Computed values

formula, symmetry, case, functional, remark, "shortest Pt-Pt distance (among the unstrained crystal's neighbours, at the highest stress) [Å]", "longest Pt-Pt distance (among the unstrained crystal's neighbours, at the highest stress) [Å]", "shortest Pt-Si distance (among the unstrained crystal's neighbours, at the highest stress) [Å]", "longest Pt-Si distance (among the unstrained crystal's neighbours, at the highest stress) [Å]", "shortest Si-Si distance (among the unstrained crystal's neighbours, at the highest stress) [Å]", "longest Si-Si distance (among the unstrained crystal's neighbours, at the highest stress) [Å]"
orthorhombic PtSi (platinum silicide), Pnma, "MnP-type phase, cell edges b < a < c, stretched along [001] with zero transverse and shear stresses", r2SCAN, "in r2SCAN the structure is unstable, or nearly so, even before it's strained", 2.79, 3.21, 2.45, 2.71, 2.88, 2.88